Simulation summary

Formula & System & Method & Remark & Result \\
\hline
reaction Al(EtCp)* → Al* + (EtCp)* on Al-terminated NiAl(100) & - & r2SCAN+rVV10//rev-vdW-DF2 & the same calculation in rev-vdW-DF2 missed its lab check; an adsorbate's ring lies on the surface, and has nearly left its metal; the barrier may be far too high, as the path may not begin at the reactant's lowest pose & activation barrier from the adsorbed reactant 0.45 eV \\
reaction AlH3(N(CH3)3)* → AlH2(N(CH3)3)* + H* on Al-terminated Al3Ti(110) precovered with 6.4 I per nm² & surface cell area 1.4 nm² & r2SCAN+rVV10//rev-vdW-DF2 & the same calculation in rev-vdW-DF2 missed its lab check on clean surfaces' barriers; an adsorbed state may be short-lived; the layer has a lower arrangement that the search missed & activation barrier from the adsorbed reactant 0.21 eV \\
dissociation of one N(CH$_3$)$_2$ ligand from adsorbed Mo((CH$_3$)$_3$CN)2(N(CH$_3$)$_2$)2, giving Mo((CH$_3$)$_3$CN)2(N(CH$_3$)$_2$)* and N(CH$_3$)$_2$*, on Mo(321) at a NH precoverage of 9.0 nm⁻² & surface cell area 1.67 nm² & r2SCAN+rVV10//rev-vdW-DF2 & the same calculation in rev-vdW-DF2 missed its lab check on clean surfaces' barriers; the layer rearranges into a higher form than its reference, and a lower one may exist; it may split as it lands; the search may have missed a lower arrangement of the layer & activation barrier from the adsorbed reactant 0.38 eV \\
reaction Al(iPr-amd)Cl* → Al(iPr-amd)* + Cl* on Al/Cu-terminated η2-CuAl(001) (axes b < c < a) & iPr-amd: N,N'-diisopropylacetamidinate & optB88-vdW//rev-vdW-DF2 & the same calculation in rev-vdW-DF2 missed its lab check & activation barrier from the adsorbed reactant 1.04 eV \\
AlH(CH$_3$)$_2$* → AlH(CH$_3$)* + CH$_3$* on the (110) face of CoAl, Al/Co-terminated, with 6.6 CH$_3$ nm⁻² preadsorbed & surface cell area 0.91 nm² & rev-vdW-DF2 & this method missed its lab check on clean surfaces' barriers; the layer rearranges into a higher form than its reference, and a lower one may exist; the saddle has no imaginary mode on a rigid slab & activation barrier from the adsorbed reactant 1.16 eV; reverse activation barrier from the separately adsorbed products 0.99 eV \\
fragmentation of surface-bound CH$_2$CH(CH$_2$)NC(CH$_2$)NC(CH$_2$)CH$_2$ into CH$_2$C(CH$_2$)NC(CH$_2$)N and CH$_2$CHCH$_2$ adsorbates on NiSi(010) (Ni and Si in the terminating layer, unit cell edges b < a < c) & - & optB88-vdW//rev-vdW-DF2 & the same calculation in rev-vdW-DF2 missed its lab check & activation barrier from the adsorbed reactant 0.92 eV \\
reaction Ru(chd)(CO)3* → Ru(CO)3* + chd* on Al-terminated RuAl(100) precovered with 22.3 Ru per nm² & 1.61 nm² cell, chd: 1,3-cyclohexadiene & r2SCAN+rVV10//rev-vdW-DF2 & the same calculation in rev-vdW-DF2 missed its lab check on clean surfaces' barriers; the surface itself rearranges; may include the slab's own magnetism; the layer rearranges into a higher form than its reference, and a lower one may exist; an adsorbate's ring lies on the surface, and has nearly left its metal; it may split as it lands; the barrier may be too high, as the path starts above the reactants' lowest state; the program warned about an electronic state; the search may have missed a lower arrangement of the layer & activation barrier from the adsorbed reactant 0.35 eV \\
the reaction SiH3CH3* → SiH2CH3* + H* on Si-terminated CoSi2(111) precovered with 16.1 Si per nm² & 1.12 nm² cell & rev-vdW-DF2 & this method missed its lab check on clean surfaces' barriers & activation barrier from the adsorbed reactant 0.60 eV; reverse activation barrier from the separately adsorbed products 1.53 eV; energy of the transition state relative to the gas-phase reactant 0.35 eV \\
the reaction NH3* → NH2* + H* on Ir(111) precovered with 9.7 O per nm² & 1.03 nm² cell & rev-vdW-DF2 & this method missed its lab check on clean surfaces' barriers; the layer rearranges into a higher form than its reference, and a lower one may exist; the barrier may be too high, as the path starts above the reactants' lowest state; the search may have missed a lower arrangement of the layer & activation barrier from the adsorbed reactant 1.88 eV; reverse activation barrier from the separately adsorbed products 0.40 eV \\
Si$_3$H$_8$(ads) → SiH$_3$SiHSiH$_3$(ads) + H(ads) on MoSi$_2$(112) (tetragonal, Si termination, Br precoverage 6.5 nm⁻²) & surface cell area 1.24 nm² & optB88-vdW//rev-vdW-DF2 & the same calculation in rev-vdW-DF2 missed its lab check on clean surfaces' barriers; the surface itself rearranges; the layer has a lower arrangement that the search missed; the layer rearranges into a higher form than its reference, and a lower one may exist & activation barrier from the adsorbed reactant 1.30 eV \\
the reaction Si3H8* → SiH3SiH2SiH2* + H* on Si-terminated TaSi2(10-12) precovered with 15.7 F per nm² & 1.53 nm² cell & RPBE//rev-vdW-DF2 & the surface itself rearranges; the layer rearranges into a lower form than its reference; an adsorbed state may be short-lived; it may split as it lands; the layer has a lower arrangement that the search missed; counts from the reactant's rearranged layer; the search may have missed a lower arrangement of the layer; may include a further rebuilding of the surface; the reactant is unbound in this method, so this means little & activation barrier from the adsorbed reactant 1.12 eV \\
SiH$_2$Cl$_2$* → SiH$_2$Cl* + Cl* on Co/Si-terminated CoSi(100) with 0.6 iPr-dad per nm² & 1.56 nm² cell, iPr-dad: 1,4-diisopropyl-1,4-diazabutadiene & r2SCAN+rVV10//rev-vdW-DF2 & the same calculation in rev-vdW-DF2 missed its lab check on clean surfaces' barriers; the energy of spin polarization is rev-vdW-DF2's; an adsorbed state may be short-lived; the barrier may be far too high, as the path may not begin at the reactant's lowest pose; the slab's lower magnetic state isn't used & activation barrier from the adsorbed reactant 0.48 eV \\
the reaction Al(CH3)2Cl* → Al(CH3)2* + Cl* on Al/Sc-terminated Al3Sc(111) precovered with 7.7 Br per nm² & 1.16 nm² cell & rev-vdW-DF2 & this method missed its lab check on clean surfaces' barriers; the saddle has no imaginary mode on a rigid slab; the saddle is mainly another motion than the bond's breaking & activation barrier from the adsorbed reactant 1.02 eV \\
dissociation of adsorbed CHNH into CNH* and H* on Al-terminated Ni$_2$Al$_3$(10$\bar{1}$1) & - & r2SCAN+rVV10//rev-vdW-DF2 & the same calculation in rev-vdW-DF2 missed its lab check & activation barrier from the adsorbed reactant 2.15 eV \\
the reaction RuCl4* → RuCl3* + Cl* on Ru/Si-terminated CsCl-type RuSi(110) precovered with 7.2 CH3 per nm² & 0.97 nm² cell & optB88-vdW//rev-vdW-DF2 & the same calculation in rev-vdW-DF2 missed its lab check on clean surfaces' barriers; the surface itself rearranges; the layer rearranges into a higher form than its reference, and a lower one may exist; the saddle has no imaginary mode on a rigid slab & activation barrier from the adsorbed reactant 0.81 eV \\
surface reaction PH$_3$* → PH$_2$* + H* over θ-CuAl$_2$(101) (Al/Cu termination) & - & rev-vdW-DF2 & this method missed its lab check & activation barrier from the adsorbed reactant 0.72 eV; energy of the transition state relative to the gas-phase reactant 0.11 eV \\